DFT results

LiZnCl3 [C2/m], sheet, 1 layer | HSE06+D3 | calculated band gap 6.28 eV
MgSnGe2O6 [R3], sheet, 1 layer | HISS | calculated band gap 5.14 eV
Rh₃MnSc₂(010) surface [Cmmm], 6.6 Å thick layer | HSEsol | calculated band gap 0.00 eV
In₈CuAgNi₂ [P422] | HSE06 | calculated band gap 0.00 eV
AgRuO₄ [P-1] | HSE06 | calculated band gap 0.00 eV
Rh₃RuOs₂Ba₃P₆ [F222] | BEEF-vdW | calculated band gap 0.00 eV
RuSe₂ [C2/m], ultrathin sheet, 1L nanosheet | SG4 | calculated band gap 0.49 eV [expt.: bulk RuSe2 (Pa-3): optical gap 1.0 eV (300 K, direct)]
PbGe₄Se₂Te₃ [Cm] | r2SCAN | calculated band gap 0.63 eV